DFT results

Task: estimate the optB88-vdW//rev-vdW-DF2 result for CHCO* dissociation to CHC* + O* at the (0001) surface of cobalt (remark: the same calculation in rev-vdW-DF2 missed its lab check).
Answer: activation energy (Ea) relative to the adsorbed reactant state 1.44 eV

Q: What does PBEsol ΔSCF on r2SCAN geometries give for a pair made of nitrogen-site carbon and silicon-site magnesium in β-silicon nitride (charge -1, on the N site with 3 Si at 1.73 Å, atom: Si with 3 N at 1.73 to 1.76 Å and 1 C at 1.82 Å, 1.8 Å from the defect) (remark: such values missed their lab check; the frozen core may make Si's shifts 10 to 20% too large)?
A: The Si 2p core-level shift relative to the perfect crystal is -0.87 eV.

Q: What does HSE06 (relaxed in HSE06) give for interstitial O in amorphous In-Zn oxide (In:Zn = 1:1) (at a site where it rests at charge 0 as a peroxide ion, with O bonded to Zn at 1.96 Å, In at 2.13 Å, and O bonded to Zn at 1.92 Å, In at 2.35 Å) (remark: a learned potential made the glass; not checked against measurements, and a related check on crystals missed; one site in one model; a lower form of another sort isn't counted)?
A: The effective U of the defect is -0.65 eV.

Task: estimate the RPBE//rev-vdW-DF2 result for the decomposition of adsorbed MoO2(NH3)Cl2 to adsorbed MoO2Cl2 and NH3 over the Mo/N-terminated (001) surface of β-Mo2N (remark: this method puts whole depositions too far uphill; the program warned about an electronic state).
Answer: ΔE_rxn (species adsorbed separately) -0.04 eV